half-Heusler TiPtGe in F-43m
functional: evGW0@r2SCAN
computed E_gap: 1.46 eV

Mg3Y3Pt2Al in P-62m
functional: HISS+SOC
computed E_gap: 0.00 eV